{"formula": "NbV5Ru4", "sg": "P4/mmm", "xc": "DFT-r2SCAN", "nearest neighbours (V–Ru) [Å]": 2.59, "nearest neighbours (Nb–V) [Å]": 2.68}